{"formula": "clean bixbyite In2O3(111) surface", "case": "surface In atom (bonded to 5 O, and to Cl of the adsorbate; 0.9 Å below the adsorbate-free surface's top heavy atom; one of 2 alike) beside reacted HCl (split into Cl (on In) and H (on O)), surface coverage 0.56 nm⁻²", "xc": "HSE06 ΔSCF on r2SCAN+rVV10 geometries", "remark": "its lab check passed, but had no case like this; its calibration, in a metal, may not carry over; other products may be lower", "In 3d5/2 binding energy (referenced to the vacuum level of the adsorbate-free surface, calibrated to one measured line) [eV]": 449.61}